When Br2CuGaI2 (space group C2, #5) is calculated with r²SCAN+rVV10 shifted to the HSE06 gap, the energy at which direct absorption first reaches 1 per micrometre is 3.22 eV, the calculated energy difference ΔE (absorption onset minus band gap) is 0.11 eV, the energy at which direct absorption first reaches 10 per micrometre is 3.51 eV, the α_direct at λ = 589 nm is 0.00 per μm and the maximum theoretical PV efficiency for a 0.5-micrometer-thick absorber (direct absorption only) is 2.7 %.

We ran r²SCAN+rVV10 shifted to the HSE06 gap on Cs2GeH4 (space group P21/m, #11) and found that its energy at which direct absorption first reaches 1 per micrometre is 3.16 eV, its calculated energy difference ΔE (absorption onset minus band gap) is 0.13 eV, its energy at which direct absorption first reaches 10 per micrometre is 4.14 eV, its α_direct at λ = 589 nm is 0.00 per μm and its maximum theoretical PV efficiency for a 0.5-micrometer-thick absorber (direct absorption only) is 2.8 %.

When FeO6SbV (space group P42nm, #102) is calculated with r²SCAN+U shifted to the HSE06 gap, the energy at which direct absorption first reaches 1 per micrometre is 3.24 eV, the calculated energy difference ΔE (absorption onset minus band gap) is 0.14 eV, the energy at which direct absorption first reaches 10 per micrometre is 3.73 eV, the α_direct at λ = 589 nm is 0.00 per μm and the maximum theoretical PV efficiency for a 0.5-micrometer-thick absorber (direct absorption only) is 2.3 %.

We ran r²SCAN+rVV10 shifted to the HSE06 gap on C13H17N3O (space group P21) and found that its energy at which direct absorption first reaches 1 per micrometre is 4.79 eV, its calculated energy difference ΔE (absorption onset minus band gap) is 0.11 eV, its energy at which direct absorption first reaches 10 per micrometre is 4.83 eV, its α_direct at λ = 589 nm is 0.00 per μm and its maximum theoretical PV efficiency for a 0.5-micrometer-thick absorber (direct absorption only) is 0.0 %.

When Rb3Na3CrBr8 (rubidium sodium chromium bromide) (space group C2/m, #12) is calculated with r²SCAN+U+rVV10 shifted to the HSE06 gap, the energy at which direct absorption first reaches 1 per micrometre is 3.05 eV, the calculated energy difference ΔE (absorption onset minus band gap) is 0.07 eV, the energy at which direct absorption first reaches 10 per micrometre is 6.40 eV, the α_direct at λ = 589 nm is 0.00 per μm and the maximum theoretical PV efficiency for a 0.5-micrometer-thick absorber (direct absorption only) is 1.2 %.

When Ba2YCoO5 (barium yttrium cobalt oxide) (space group P21/c, #14) is calculated with r²SCAN+U shifted to the HSE06 gap, the energy at which direct absorption first reaches 1 per micrometre is 3.51 eV, the calculated energy difference ΔE (absorption onset minus band gap) is 0.20 eV, the energy at which direct absorption first reaches 10 per micrometre is 3.90 eV, the α_direct at λ = 589 nm is 0.00 per μm and the maximum theoretical PV efficiency for a 0.5-micrometer-thick absorber (direct absorption only) is 1.2 %.

We ran r²SCAN+U shifted to the HSE06 gap on CoK2O10P2W (space group P41212, #92) and found that its energy at which direct absorption first reaches 1 per micrometre is 3.67 eV, its calculated energy difference ΔE (absorption onset minus band gap) is 0.03 eV, its energy at which direct absorption first reaches 10 per micrometre is 4.56 eV, its α_direct at λ = 589 nm is 0.00 per μm and its maximum theoretical PV efficiency for a 0.5-micrometer-thick absorber (direct absorption only) is 0.6 %.

When CdGe(PO4)2 (space group C2/m) is calculated with r²SCAN shifted to the HSE06 gap, the energy at which direct absorption first reaches 1 per micrometre is 6.47 eV, the calculated energy difference ΔE (absorption onset minus band gap) is 1.61 eV, the energy at which direct absorption first reaches 10 per micrometre is 6.98 eV, the α_direct at λ = 589 nm is 0.00 per μm and the maximum theoretical PV efficiency for a 0.5-micrometer-thick absorber (direct absorption only) is 0.0 %.

When Ge2O7Rb6 (space group P21/c, #14) is calculated with r²SCAN shifted to the HSE06 gap, the energy at which direct absorption first reaches 1 per micrometre is 5.21 eV, the calculated energy difference ΔE (absorption onset minus band gap) is 0.62 eV, the energy at which direct absorption first reaches 10 per micrometre is 5.89 eV, the α_direct at λ = 589 nm is 0.00 per μm and the maximum theoretical PV efficiency for a 0.5-micrometer-thick absorber (direct absorption only) is 0.0 %.

We ran r²SCAN+rVV10 shifted to the HSE06 gap on C15H12O4 (space group P21, #4) and found that its energy at which direct absorption first reaches 1 per micrometre is 2.78 eV, its calculated energy difference ΔE (absorption onset minus band gap) is 0.00 eV, its energy at which direct absorption first reaches 10 per micrometre is 2.89 eV, its α_direct at λ = 589 nm is 0.00 per μm and its maximum theoretical PV efficiency for a 0.5-micrometer-thick absorber (direct absorption only) is 7.4 %.

When C9H12N4O (space group P21, #4) is calculated with r²SCAN+rVV10 shifted to the HSE06 gap, the energy at which direct absorption first reaches 1 per micrometre is 4.54 eV, the calculated energy difference ΔE (absorption onset minus band gap) is 0.01 eV, the energy at which direct absorption first reaches 10 per micrometre is 4.54 eV, the α_direct at λ = 589 nm is 0.00 per μm and the maximum theoretical PV efficiency for a 0.5-micrometer-thick absorber (direct absorption only) is 0.0 %.

We ran r²SCAN+rVV10 shifted to the HSE06 gap on RbLiCl2 (space group Cmcm) and found that its energy at which direct absorption first reaches 1 per micrometre is 6.78 eV, its calculated energy difference ΔE (absorption onset minus band gap) is 0.18 eV, its energy at which direct absorption first reaches 10 per micrometre is 7.79 eV, its α_direct at λ = 589 nm is 0.00 per μm and its maximum theoretical PV efficiency for a 0.5-micrometer-thick absorber (direct absorption only) is 0.0 %.

We ran r²SCAN shifted to the HSE06 gap on Cs2La2CeO6 (cesium lanthanum cerium oxide) (space group C2/m, #12) and found that its energy at which direct absorption first reaches 1 per micrometre is 4.50 eV, its calculated energy difference ΔE (absorption onset minus band gap) is 0.21 eV, its energy at which direct absorption first reaches 10 per micrometre is 4.68 eV, its α_direct at λ = 589 nm is 0.00 per μm and its maximum theoretical PV efficiency for a 0.5-micrometer-thick absorber (direct absorption only) is 0.0 %.

When RbNa2NpCl6 (space group R3) is calculated with r²SCAN+rVV10 shifted to the HSE06 gap, the energy at which direct absorption first reaches 1 per micrometre is 5.18 eV, the calculated energy difference ΔE (absorption onset minus band gap) is 1.33 eV, the energy at which direct absorption first reaches 10 per micrometre is 5.30 eV, the α_direct at λ = 589 nm is 0.00 per μm and the maximum theoretical PV efficiency for a 0.5-micrometer-thick absorber (direct absorption only) is 0.0 %.

When GeNa4S4 (space group P-421c, #114) is calculated with r²SCAN shifted to the HSE06 gap, the energy at which direct absorption first reaches 1 per micrometre is 3.91 eV, the calculated energy difference ΔE (absorption onset minus band gap) is 0.36 eV, the energy at which direct absorption first reaches 10 per micrometre is 4.32 eV, the α_direct at λ = 589 nm is 0.00 per μm and the maximum theoretical PV efficiency for a 0.5-micrometer-thick absorber (direct absorption only) is 0.4 %.

We ran r²SCAN shifted to the HSE06 gap on BaZnNpO5 (barium zinc neptunium oxide) (space group C2/c, #15) and found that its energy at which direct absorption first reaches 1 per micrometre is 4.35 eV, its calculated energy difference ΔE (absorption onset minus band gap) is 0.80 eV, its energy at which direct absorption first reaches 10 per micrometre is 4.54 eV, its α_direct at λ = 589 nm is 0.00 per μm and its maximum theoretical PV efficiency for a 0.5-micrometer-thick absorber (direct absorption only) is 0.0 %.